Computed values

Calculations on Mg3VO4 in R-3m (temperature: 300) with Boltzmann equation in PET-OMat, on a structure that the potential relaxed and DFT didn't yield a wave-like tunneling fraction of κL at room temperature from the Boltzmann transport equation with a machine learning potential of 2.51 %, a relative contribution of four-phonon processes to the scattering of heat-carrying modes at room temperature, from the Boltzmann transport equation with a machine-learned potential of 11.1 %, a phonon mean free path at 50% cumulative lattice thermal conductivity at room temperature (BTE, machine-learning potential) of 16.1 nm, an a-axis lattice thermal conductivity at room temperature (BTE, machine-learned potential) of 20.93 W/(m·K), a BTE-calculated LTC along the b axis at room temperature using a machine-learning force field (MLFF) of 20.93 W/(m·K) and a κL,c(300 K) from MLIP + phonon BTE of 13.79 W/(m·K).

Calculations on CuHgZnGaTe4 in Pc (temperature: 300) with Boltzmann equation in PET-MAD, on a structure that the potential relaxed and DFT didn't yield a wave-like tunneling fraction of κL at room temperature from the Boltzmann transport equation with a machine learning potential of 3.19 %, a relative contribution of four-phonon processes to the scattering of heat-carrying modes at room temperature, from the Boltzmann transport equation with a machine-learned potential of 16.0 %, a phonon mean free path at 50% cumulative lattice thermal conductivity at room temperature (BTE, machine-learning potential) of 131.5 nm, an a-axis lattice thermal conductivity at room temperature (BTE, machine-learned potential) of 2.92 W/(m·K), a BTE-calculated LTC along the b axis at room temperature using a machine-learning force field (MLFF) of 2.46 W/(m·K) and a κL,c(300 K) from MLIP + phonon BTE of 2.75 W/(m·K).

With Boltzmann equation in PET-MAD, on a structure that the potential relaxed and DFT didn't, we obtain for MgHfTiO5 in Pnma (temperature: 300) a wave-like tunneling fraction of κL at room temperature from the Boltzmann transport equation with a machine learning potential of 14.00 %, a relative contribution of four-phonon processes to the scattering of heat-carrying modes at room temperature, from the Boltzmann transport equation with a machine-learned potential of 9.0 %, a phonon mean free path at 50% cumulative lattice thermal conductivity at room temperature (BTE, machine-learning potential) of 27.4 nm, an a-axis lattice thermal conductivity at room temperature (BTE, machine-learned potential) of 2.92 W/(m·K), a BTE-calculated LTC along the b axis at room temperature using a machine-learning force field (MLFF) of 7.30 W/(m·K) and a κL,c(300 K) from MLIP + phonon BTE of 3.36 W/(m·K).

Calculations on RbZnAuTe2 in Pbcm (temperature: 300) with Boltzmann equation in PET-MAD, on a structure that the potential relaxed and DFT didn't yield a wave-like tunneling fraction of κL at room temperature from the Boltzmann transport equation with a machine learning potential of 27.99 %, a relative contribution of four-phonon processes to the scattering of heat-carrying modes at room temperature, from the Boltzmann transport equation with a machine-learned potential of 21.6 %, a phonon mean free path at 50% cumulative lattice thermal conductivity at room temperature (BTE, machine-learning potential) of 5.8 nm, an a-axis lattice thermal conductivity at room temperature (BTE, machine-learned potential) of 0.50 W/(m·K), a BTE-calculated LTC along the b axis at room temperature using a machine-learning force field (MLFF) of 0.21 W/(m·K) and a κL,c(300 K) from MLIP + phonon BTE of 0.44 W/(m·K).

Calculations on TlMn2O5 in Pbam (temperature: 300) with Boltzmann equation in PET-OMat, on a structure that the potential relaxed and DFT didn't yield a wave-like tunneling fraction of κL at room temperature from the Boltzmann transport equation with a machine learning potential of 16.95 %, a relative contribution of four-phonon processes to the scattering of heat-carrying modes at room temperature, from the Boltzmann transport equation with a machine-learned potential of 9.5 %, a phonon mean free path at 50% cumulative lattice thermal conductivity at room temperature (BTE, machine-learning potential) of 7.8 nm, an a-axis lattice thermal conductivity at room temperature (BTE, machine-learned potential) of 2.09 W/(m·K), a BTE-calculated LTC along the b axis at room temperature using a machine-learning force field (MLFF) of 2.42 W/(m·K) and a κL,c(300 K) from MLIP + phonon BTE of 3.52 W/(m·K).

Calculations on Ti3W3Fe2Co2Ni2Ge6 in P-4m2 (temperature: 300) with Boltzmann equation in PET-MAD, on a structure that the potential relaxed and DFT didn't yield a wave-like tunneling fraction of κL at room temperature from the Boltzmann transport equation with a machine learning potential of 1.87 %, a relative contribution of four-phonon processes to the scattering of heat-carrying modes at room temperature, from the Boltzmann transport equation with a machine-learned potential of 3.6 %, a phonon mean free path at 50% cumulative lattice thermal conductivity at room temperature (BTE, machine-learning potential) of 46.2 nm, an a-axis lattice thermal conductivity at room temperature (BTE, machine-learned potential) of 13.49 W/(m·K), a BTE-calculated LTC along the b axis at room temperature using a machine-learning force field (MLFF) of 13.49 W/(m·K) and a κL,c(300 K) from MLIP + phonon BTE of 7.57 W/(m·K).

With Boltzmann equation in PET-OMat, on a structure that the potential relaxed and DFT didn't, we obtain for Mn2Mo3O8 in P63mc (temperature: 300) a wave-like tunneling fraction of κL at room temperature from the Boltzmann transport equation with a machine learning potential of 5.71 %, a relative contribution of four-phonon processes to the scattering of heat-carrying modes at room temperature, from the Boltzmann transport equation with a machine-learned potential of 4.8 %, a phonon mean free path at 50% cumulative lattice thermal conductivity at room temperature (BTE, machine-learning potential) of 40.3 nm, an a-axis lattice thermal conductivity at room temperature (BTE, machine-learned potential) of 7.63 W/(m·K), a BTE-calculated LTC along the b axis at room temperature using a machine-learning force field (MLFF) of 7.63 W/(m·K) and a κL,c(300 K) from MLIP + phonon BTE of 3.74 W/(m·K).

With Boltzmann equation in PET-MAD, on a structure that the potential relaxed and DFT didn't, we obtain for Mg2Ni3O8 in R-3m (temperature: 300) a wave-like tunneling fraction of κL at room temperature from the Boltzmann transport equation with a machine learning potential of 1.17 %, a relative contribution of four-phonon processes to the scattering of heat-carrying modes at room temperature, from the Boltzmann transport equation with a machine-learned potential of 2.5 %, a phonon mean free path at 50% cumulative lattice thermal conductivity at room temperature (BTE, machine-learning potential) of 89.9 nm, an a-axis lattice thermal conductivity at room temperature (BTE, machine-learned potential) of 38.94 W/(m·K), a BTE-calculated LTC along the b axis at room temperature using a machine-learning force field (MLFF) of 38.94 W/(m·K) and a κL,c(300 K) from MLIP + phonon BTE of 11.62 W/(m·K).

Calculations on CuPdO2 in I4122 (temperature: 300) with Boltzmann equation in PET-MAD, on a structure that the potential relaxed and DFT didn't yield a wave-like tunneling fraction of κL at room temperature from the Boltzmann transport equation with a machine learning potential of 0.93 %, a relative contribution of four-phonon processes to the scattering of heat-carrying modes at room temperature, from the Boltzmann transport equation with a machine-learned potential of 14.0 %, a phonon mean free path at 50% cumulative lattice thermal conductivity at room temperature (BTE, machine-learning potential) of 105.2 nm, an a-axis lattice thermal conductivity at room temperature (BTE, machine-learned potential) of 32.61 W/(m·K), a BTE-calculated LTC along the b axis at room temperature using a machine-learning force field (MLFF) of 32.61 W/(m·K) and a κL,c(300 K) from MLIP + phonon BTE of 28.11 W/(m·K).

Calculations on ZnGeSi2C2N2 in P-4m2 (temperature: 300) with Boltzmann equation in PET-MAD, on a structure that the potential relaxed and DFT didn't yield a wave-like tunneling fraction of κL at room temperature from the Boltzmann transport equation with a machine learning potential of 0.21 %, a relative contribution of four-phonon processes to the scattering of heat-carrying modes at room temperature, from the Boltzmann transport equation with a machine-learned potential of 3.2 %, a phonon mean free path at 50% cumulative lattice thermal conductivity at room temperature (BTE, machine-learning potential) of 235.0 nm, an a-axis lattice thermal conductivity at room temperature (BTE, machine-learned potential) of 101.39 W/(m·K), a BTE-calculated LTC along the b axis at room temperature using a machine-learning force field (MLFF) of 101.39 W/(m·K) and a κL,c(300 K) from MLIP + phonon BTE of 46.32 W/(m·K).

With Boltzmann equation in PET-MAD, on a structure that the potential relaxed and DFT didn't, we obtain for LaNb3O6 in P-62m (temperature: 300) a wave-like tunneling fraction of κL at room temperature from the Boltzmann transport equation with a machine learning potential of 0.70 %, a relative contribution of four-phonon processes to the scattering of heat-carrying modes at room temperature, from the Boltzmann transport equation with a machine-learned potential of 3.2 %, a phonon mean free path at 50% cumulative lattice thermal conductivity at room temperature (BTE, machine-learning potential) of 42.1 nm, an a-axis lattice thermal conductivity at room temperature (BTE, machine-learned potential) of 31.74 W/(m·K), a BTE-calculated LTC along the b axis at room temperature using a machine-learning force field (MLFF) of 31.74 W/(m·K) and a κL,c(300 K) from MLIP + phonon BTE of 11.93 W/(m·K).

Calculations on Ni2PO4F in P21/c (temperature: 300) with Boltzmann equation in PET-OMat, on a structure that the potential relaxed and DFT didn't yield a wave-like tunneling fraction of κL at room temperature from the Boltzmann transport equation with a machine learning potential of 57.32 %, a relative contribution of four-phonon processes to the scattering of heat-carrying modes at room temperature, from the Boltzmann transport equation with a machine-learned potential of 11.4 %, a phonon mean free path at 50% cumulative lattice thermal conductivity at room temperature (BTE, machine-learning potential) of 3.3 nm, an a-axis lattice thermal conductivity at room temperature (BTE, machine-learned potential) of 1.28 W/(m·K), a BTE-calculated LTC along the b axis at room temperature using a machine-learning force field (MLFF) of 1.10 W/(m·K) and a κL,c(300 K) from MLIP + phonon BTE of 1.31 W/(m·K).

Calculations on HfVO3 in R-3 (temperature: 300) with Boltzmann equation in PET-OMat, on a structure that the potential relaxed and DFT didn't yield a wave-like tunneling fraction of κL at room temperature from the Boltzmann transport equation with a machine learning potential of 2.00 %, a relative contribution of four-phonon processes to the scattering of heat-carrying modes at room temperature, from the Boltzmann transport equation with a machine-learned potential of 3.0 %, a phonon mean free path at 50% cumulative lattice thermal conductivity at room temperature (BTE, machine-learning potential) of 92.0 nm, an a-axis lattice thermal conductivity at room temperature (BTE, machine-learned potential) of 10.68 W/(m·K), a BTE-calculated LTC along the b axis at room temperature using a machine-learning force field (MLFF) of 10.68 W/(m·K) and a κL,c(300 K) from MLIP + phonon BTE of 10.78 W/(m·K).

With Boltzmann equation in PET-MAD, on a structure that the potential relaxed and DFT didn't, we obtain for MgBeSe2 in P-4m2 (temperature: 300) a wave-like tunneling fraction of κL at room temperature from the Boltzmann transport equation with a machine learning potential of 0.18 %, a relative contribution of four-phonon processes to the scattering of heat-carrying modes at room temperature, from the Boltzmann transport equation with a machine-learned potential of 7.9 %, a phonon mean free path at 50% cumulative lattice thermal conductivity at room temperature (BTE, machine-learning potential) of 94.6 nm, an a-axis lattice thermal conductivity at room temperature (BTE, machine-learned potential) of 30.56 W/(m·K), a BTE-calculated LTC along the b axis at room temperature using a machine-learning force field (MLFF) of 30.56 W/(m·K) and a κL,c(300 K) from MLIP + phonon BTE of 24.46 W/(m·K).

Calculations on rutile ZnF2 in P42/mnm (temperature: 300) with Boltzmann equation in PET-MAD, on a structure that the potential relaxed and DFT didn't yield a wave-like tunneling fraction of κL at room temperature from the Boltzmann transport equation with a machine learning potential of 5.49 %, a relative contribution of four-phonon processes to the scattering of heat-carrying modes at room temperature, from the Boltzmann transport equation with a machine-learned potential of 12.1 %, a phonon mean free path at 50% cumulative lattice thermal conductivity at room temperature (BTE, machine-learning potential) of 10.5 nm, an a-axis lattice thermal conductivity at room temperature (BTE, machine-learned potential) of 6.54 W/(m·K), a BTE-calculated LTC along the b axis at room temperature using a machine-learning force field (MLFF) of 6.54 W/(m·K) and a κL,c(300 K) from MLIP + phonon BTE of 8.77 W/(m·K).

With Boltzmann equation in PET-MAD, on a structure that the potential relaxed and DFT didn't, we obtain for Li6NbSe4I3 in R3 (temperature: 300) a wave-like tunneling fraction of κL at room temperature from the Boltzmann transport equation with a machine learning potential of 7.74 %, a relative contribution of four-phonon processes to the scattering of heat-carrying modes at room temperature, from the Boltzmann transport equation with a machine-learned potential of 20.6 %, a phonon mean free path at 50% cumulative lattice thermal conductivity at room temperature (BTE, machine-learning potential) of 39.1 nm, an a-axis lattice thermal conductivity at room temperature (BTE, machine-learned potential) of 1.75 W/(m·K), a BTE-calculated LTC along the b axis at room temperature using a machine-learning force field (MLFF) of 1.75 W/(m·K) and a κL,c(300 K) from MLIP + phonon BTE of 1.83 W/(m·K).

Calculations on ScAuSi in F-43m (temperature: 300) with Boltzmann equation in PET-MAD, on a structure that the potential relaxed and DFT didn't yield a wave-like tunneling fraction of κL at room temperature from the Boltzmann transport equation with a machine learning potential of 1.31 %, a relative contribution of four-phonon processes to the scattering of heat-carrying modes at room temperature, from the Boltzmann transport equation with a machine-learned potential of 13.9 %, a phonon mean free path at 50% cumulative lattice thermal conductivity at room temperature (BTE, machine-learning potential) of 117.3 nm, an a-axis lattice thermal conductivity at room temperature (BTE, machine-learned potential) of 11.99 W/(m·K), a BTE-calculated LTC along the b axis at room temperature using a machine-learning force field (MLFF) of 11.99 W/(m·K) and a κL,c(300 K) from MLIP + phonon BTE of 11.99 W/(m·K).

With Boltzmann equation in PET-MAD, on a structure that the potential relaxed and DFT didn't, we obtain for CsBaP in Pbcn (temperature: 300) a wave-like tunneling fraction of κL at room temperature from the Boltzmann transport equation with a machine learning potential of 21.77 %, a relative contribution of four-phonon processes to the scattering of heat-carrying modes at room temperature, from the Boltzmann transport equation with a machine-learned potential of 13.9 %, a phonon mean free path at 50% cumulative lattice thermal conductivity at room temperature (BTE, machine-learning potential) of 8.5 nm, an a-axis lattice thermal conductivity at room temperature (BTE, machine-learned potential) of 0.49 W/(m·K), a BTE-calculated LTC along the b axis at room temperature using a machine-learning force field (MLFF) of 0.58 W/(m·K) and a κL,c(300 K) from MLIP + phonon BTE of 0.75 W/(m·K).

Calculations on LuCuSe2 in P3m1 (temperature: 300) with Boltzmann equation in PET-MAD, on a structure that the potential relaxed and DFT didn't yield a wave-like tunneling fraction of κL at room temperature from the Boltzmann transport equation with a machine learning potential of 2.54 %, a relative contribution of four-phonon processes to the scattering of heat-carrying modes at room temperature, from the Boltzmann transport equation with a machine-learned potential of 11.8 %, a phonon mean free path at 50% cumulative lattice thermal conductivity at room temperature (BTE, machine-learning potential) of 62.1 nm, an a-axis lattice thermal conductivity at room temperature (BTE, machine-learned potential) of 3.98 W/(m·K), a BTE-calculated LTC along the b axis at room temperature using a machine-learning force field (MLFF) of 3.98 W/(m·K) and a κL,c(300 K) from MLIP + phonon BTE of 2.70 W/(m·K).

With Boltzmann equation in PET-OMat, on a structure that the potential relaxed and DFT didn't, we obtain for CaV2O5 in Pmmn (temperature: 300) a wave-like tunneling fraction of κL at room temperature from the Boltzmann transport equation with a machine learning potential of 7.75 %, a relative contribution of four-phonon processes to the scattering of heat-carrying modes at room temperature, from the Boltzmann transport equation with a machine-learned potential of 11.0 %, a phonon mean free path at 50% cumulative lattice thermal conductivity at room temperature (BTE, machine-learning potential) of 6.4 nm, an a-axis lattice thermal conductivity at room temperature (BTE, machine-learned potential) of 4.08 W/(m·K), a BTE-calculated LTC along the b axis at room temperature using a machine-learning force field (MLFF) of 4.97 W/(m·K) and a κL,c(300 K) from MLIP + phonon BTE of 2.64 W/(m·K).

With Boltzmann equation in PET-MAD, on a structure that the potential relaxed and DFT didn't, we obtain for HfTaFeCuSn2 in Pmm2 (temperature: 300) a wave-like tunneling fraction of κL at room temperature from the Boltzmann transport equation with a machine learning potential of 0.75 %, a relative contribution of four-phonon processes to the scattering of heat-carrying modes at room temperature, from the Boltzmann transport equation with a machine-learned potential of 4.0 %, a phonon mean free path at 50% cumulative lattice thermal conductivity at room temperature (BTE, machine-learning potential) of 54.9 nm, an a-axis lattice thermal conductivity at room temperature (BTE, machine-learned potential) of 11.20 W/(m·K), a BTE-calculated LTC along the b axis at room temperature using a machine-learning force field (MLFF) of 11.24 W/(m·K) and a κL,c(300 K) from MLIP + phonon BTE of 7.87 W/(m·K).

With Boltzmann equation in PET-MAD, on a structure that the potential relaxed and DFT didn't, we obtain for YOF in P21/c (temperature: 300) a wave-like tunneling fraction of κL at room temperature from the Boltzmann transport equation with a machine learning potential of 5.00 %, a relative contribution of four-phonon processes to the scattering of heat-carrying modes at room temperature, from the Boltzmann transport equation with a machine-learned potential of 7.0 %, a phonon mean free path at 50% cumulative lattice thermal conductivity at room temperature (BTE, machine-learning potential) of 15.9 nm, an a-axis lattice thermal conductivity at room temperature (BTE, machine-learned potential) of 5.89 W/(m·K), a BTE-calculated LTC along the b axis at room temperature using a machine-learning force field (MLFF) of 7.61 W/(m·K) and a κL,c(300 K) from MLIP + phonon BTE of 10.00 W/(m·K).

Calculations on CsCuO2 in Cmcm (temperature: 300) with Boltzmann equation in PET-MAD, on a structure that the potential relaxed and DFT didn't yield a wave-like tunneling fraction of κL at room temperature from the Boltzmann transport equation with a machine learning potential of 5.30 %, a relative contribution of four-phonon processes to the scattering of heat-carrying modes at room temperature, from the Boltzmann transport equation with a machine-learned potential of 21.9 %, a phonon mean free path at 50% cumulative lattice thermal conductivity at room temperature (BTE, machine-learning potential) of 6.5 nm, an a-axis lattice thermal conductivity at room temperature (BTE, machine-learned potential) of 0.53 W/(m·K), a BTE-calculated LTC along the b axis at room temperature using a machine-learning force field (MLFF) of 0.65 W/(m·K) and a κL,c(300 K) from MLIP + phonon BTE of 8.60 W/(m·K).

Calculations on LiCaN in Pna21 (temperature: 300) with Boltzmann equation in PET-MAD, on a structure that the potential relaxed and DFT didn't yield a wave-like tunneling fraction of κL at room temperature from the Boltzmann transport equation with a machine learning potential of 26.87 %, a relative contribution of four-phonon processes to the scattering of heat-carrying modes at room temperature, from the Boltzmann transport equation with a machine-learned potential of 7.6 %, a phonon mean free path at 50% cumulative lattice thermal conductivity at room temperature (BTE, machine-learning potential) of 10.4 nm, an a-axis lattice thermal conductivity at room temperature (BTE, machine-learned potential) of 1.84 W/(m·K), a BTE-calculated LTC along the b axis at room temperature using a machine-learning force field (MLFF) of 2.26 W/(m·K) and a κL,c(300 K) from MLIP + phonon BTE of 2.73 W/(m·K).

With Boltzmann equation in PET-MAD, on a structure that the potential relaxed and DFT didn't, we obtain for Ga3Al5O12 in Cm (temperature: 300) a wave-like tunneling fraction of κL at room temperature from the Boltzmann transport equation with a machine learning potential of 2.56 %, a relative contribution of four-phonon processes to the scattering of heat-carrying modes at room temperature, from the Boltzmann transport equation with a machine-learned potential of 3.1 %, a phonon mean free path at 50% cumulative lattice thermal conductivity at room temperature (BTE, machine-learning potential) of 62.2 nm, an a-axis lattice thermal conductivity at room temperature (BTE, machine-learned potential) of 14.06 W/(m·K), a BTE-calculated LTC along the b axis at room temperature using a machine-learning force field (MLFF) of 27.87 W/(m·K) and a κL,c(300 K) from MLIP + phonon BTE of 15.91 W/(m·K).

Calculations on KGaAl2SnP4 in P3m1 (temperature: 300) with Boltzmann equation in PET-MAD, on a structure that the potential relaxed and DFT didn't yield a wave-like tunneling fraction of κL at room temperature from the Boltzmann transport equation with a machine learning potential of 0.96 %, a relative contribution of four-phonon processes to the scattering of heat-carrying modes at room temperature, from the Boltzmann transport equation with a machine-learned potential of 9.9 %, a phonon mean free path at 50% cumulative lattice thermal conductivity at room temperature (BTE, machine-learning potential) of 34.1 nm, an a-axis lattice thermal conductivity at room temperature (BTE, machine-learned potential) of 12.61 W/(m·K), a BTE-calculated LTC along the b axis at room temperature using a machine-learning force field (MLFF) of 12.61 W/(m·K) and a κL,c(300 K) from MLIP + phonon BTE of 2.71 W/(m·K).

With Boltzmann equation in PET-MAD, on a structure that the potential relaxed and DFT didn't, we obtain for Mg2ZnO3 in Imm2 (temperature: 300) a wave-like tunneling fraction of κL at room temperature from the Boltzmann transport equation with a machine learning potential of 0.55 %, a relative contribution of four-phonon processes to the scattering of heat-carrying modes at room temperature, from the Boltzmann transport equation with a machine-learned potential of 4.4 %, a phonon mean free path at 50% cumulative lattice thermal conductivity at room temperature (BTE, machine-learning potential) of 68.6 nm, an a-axis lattice thermal conductivity at room temperature (BTE, machine-learned potential) of 42.36 W/(m·K), a BTE-calculated LTC along the b axis at room temperature using a machine-learning force field (MLFF) of 28.38 W/(m·K) and a κL,c(300 K) from MLIP + phonon BTE of 29.48 W/(m·K).

With Boltzmann equation in PET-MAD, on a structure that the potential relaxed and DFT didn't, we obtain for ZnAs2 in P41212 (temperature: 300) a wave-like tunneling fraction of κL at room temperature from the Boltzmann transport equation with a machine learning potential of 1.75 %, a relative contribution of four-phonon processes to the scattering of heat-carrying modes at room temperature, from the Boltzmann transport equation with a machine-learned potential of 6.4 %, a phonon mean free path at 50% cumulative lattice thermal conductivity at room temperature (BTE, machine-learning potential) of 221.3 nm, an a-axis lattice thermal conductivity at room temperature (BTE, machine-learned potential) of 11.18 W/(m·K), a BTE-calculated LTC along the b axis at room temperature using a machine-learning force field (MLFF) of 11.18 W/(m·K) and a κL,c(300 K) from MLIP + phonon BTE of 8.53 W/(m·K).

Calculations on MgB2C2 in Cmce (temperature: 300) with Boltzmann equation in PET-MAD, on a structure that the potential relaxed and DFT didn't yield a wave-like tunneling fraction of κL at room temperature from the Boltzmann transport equation with a machine learning potential of 8.90 %, a relative contribution of four-phonon processes to the scattering of heat-carrying modes at room temperature, from the Boltzmann transport equation with a machine-learned potential of 4.9 %, a phonon mean free path at 50% cumulative lattice thermal conductivity at room temperature (BTE, machine-learning potential) of 13.9 nm, an a-axis lattice thermal conductivity at room temperature (BTE, machine-learned potential) of 23.75 W/(m·K), a BTE-calculated LTC along the b axis at room temperature using a machine-learning force field (MLFF) of 20.66 W/(m·K) and a κL,c(300 K) from MLIP + phonon BTE of 9.14 W/(m·K).

Calculations on NaNi3CoO8 in R-3m (temperature: 300) with Boltzmann equation in PET-MAD, on a structure that the potential relaxed and DFT didn't yield a wave-like tunneling fraction of κL at room temperature from the Boltzmann transport equation with a machine learning potential of 1.22 %, a relative contribution of four-phonon processes to the scattering of heat-carrying modes at room temperature, from the Boltzmann transport equation with a machine-learned potential of 3.5 %, a phonon mean free path at 50% cumulative lattice thermal conductivity at room temperature (BTE, machine-learning potential) of 71.7 nm, an a-axis lattice thermal conductivity at room temperature (BTE, machine-learned potential) of 27.36 W/(m·K), a BTE-calculated LTC along the b axis at room temperature using a machine-learning force field (MLFF) of 27.36 W/(m·K) and a κL,c(300 K) from MLIP + phonon BTE of 22.57 W/(m·K).

With Boltzmann equation in PET-OMat, on a structure that the potential relaxed and DFT didn't, we obtain for UVO5 in Pbcm (temperature: 300) a wave-like tunneling fraction of κL at room temperature from the Boltzmann transport equation with a machine learning potential of 21.02 %, a relative contribution of four-phonon processes to the scattering of heat-carrying modes at room temperature, from the Boltzmann transport equation with a machine-learned potential of 12.8 %, a phonon mean free path at 50% cumulative lattice thermal conductivity at room temperature (BTE, machine-learning potential) of 5.7 nm, an a-axis lattice thermal conductivity at room temperature (BTE, machine-learned potential) of 2.73 W/(m·K), a BTE-calculated LTC along the b axis at room temperature using a machine-learning force field (MLFF) of 1.91 W/(m·K) and a κL,c(300 K) from MLIP + phonon BTE of 2.45 W/(m·K).

Calculations on LiRhO2 in R-3m (temperature: 300) with Boltzmann equation in PET-MAD, on a structure that the potential relaxed and DFT didn't yield a wave-like tunneling fraction of κL at room temperature from the Boltzmann transport equation with a machine learning potential of 5.62 %, a relative contribution of four-phonon processes to the scattering of heat-carrying modes at room temperature, from the Boltzmann transport equation with a machine-learned potential of 31.3 %, a phonon mean free path at 50% cumulative lattice thermal conductivity at room temperature (BTE, machine-learning potential) of 6.9 nm, an a-axis lattice thermal conductivity at room temperature (BTE, machine-learned potential) of 7.73 W/(m·K), a BTE-calculated LTC along the b axis at room temperature using a machine-learning force field (MLFF) of 7.73 W/(m·K) and a κL,c(300 K) from MLIP + phonon BTE of 2.97 W/(m·K).